Computed values

## cubic PdCoV6(111) surface (Pm-3)
r²SCAN results
electron work function: 3.96 eV